DFT results

compound, system, method, remark, result
HfCp(NMe2)3 adsorbed on bare β-Mo2N(001), "adsorbed without dissociation, 0.69/nm²", vdW-DF2, "the surface is metastable, as it has a lower form", shortest bond length between an N atom of the adsorbate and an Mo atom of the surface 2.36 Å
(CH3)3CN adsorbed on Mo(110) precovered with 9.1 O per nm², 1.75 nm² cell, rev-vdW-DF2, -, closest N(ads)–Mo(surf) contact 2.07 Å; maximum C–C bond distance in the adsorbate 1.54 Å; length of the C–N bond in the adsorbed state 1.51 Å
SiCl₃N(CH₃)₂ on (110)-oriented tetragonal MoSi₂ with a mixed Mo/Si terminating layer, -, rev-vdW-DF2, -, "closest N(ads)–Mo(surf) contact 2.40 Å; shortest bond between an Si atom of the adsorbate and an Si atom of the surface 2.40 Å; closest Cl(ads)–Mo(surf) contact 2.54 Å; length of the C–N bond in the adsorbed state 1.49 Å; length of the N–Si bond in the adsorbed state 1.88 Å; r_max(Si–Cl), adsorbate-internal bonds 2.46 Å"